DFT results

When a Cl vacancy in ordered MgBr0.5Cl1.5 (R-3m, no. 166) is calculated with r²SCAN+rVV10 with HSE06 band edges (remark: further charges may be stable), the emission linewidth at room temperature for hole capture by the 0 charge state is 0.70 eV.
We ran r²SCAN with HSE06 band edges on F incorporated on the S sublattice in CuMg2GaS4 (I-42m, no. 121) and found that its emission linewidth at room temperature for hole capture by the 0 charge state is 0.50 eV.
When an Al antisite on the Sb site in aluminium antimonide is calculated with r²SCAN+rVV10 with HSE06 band edges (remark: further charges may be stable), the emission linewidth at room temperature for hole capture by the -2 charge state is 0.24 eV.
When a Mg vacancy in corundum-type Mg4Nb2O9 (site 4d at 1/3 2/3 0.02) is calculated with r²SCAN with HSE06 band edges, the emission FWHM at room temperature for electron capture in charge state -1 is 0.75 eV.
We ran r²SCAN+rVV10 with HSE06 band edges on interstitial Cd in ordered Cd0.875Zn0.125Te (F-43m, no. 216) (remark: further charges may be stable) and found that its emission linewidth at room temperature for hole capture by the 0 charge state is 0.29 eV.
We ran r²SCAN with HSE06 band edges on an Al vacancy in chalcopyrite Ga0.5Al0.5As (I-42d, no. 122) (remark: further charges may be stable) and found that its emission linewidth at room temperature for hole capture by the -3 charge state is 0.20 eV.
When Li incorporated on the Ca sublattice in SrCaNF (R3m, no. 160) is calculated with r²SCAN with HSE06 band edges (remark: further charges may be stable), the emission FWHM at room temperature for electron capture in charge state 0 is 0.47 eV.
We ran r²SCAN with HSE06 band edges on a Si vacancy in ordered MgSn0.5Si0.5P2 (I-4, no. 82) and found that its emission linewidth at room temperature for hole capture by the -2 charge state is 0.36 eV.